Calculated properties

tetragonal NbRuPb2O6 [P4/mmm, tetragonal], at 1.5 GPa by SCAN -> net spin moment 0.10 Bohr magnetons per atom
hexagonal Fe3N [P6322, hexagonal] by PBE -> net spin moment 1.54 Bohr magnetons per atom; vs expt.: saturation moment per atom = 1.51 μB (average per Fe atom)
monoclinic FeAu2ScO4 [C2/m, monoclinic], +1% biaxial strain in the (001) plane by vdW-DF-cx -> net spin moment 0.00 Bohr magnetons per atom
cubic AlNi12Co10C6 [Fm-3m, cubic] by PBE -> net spin moment 0.34 Bohr magnetons per atom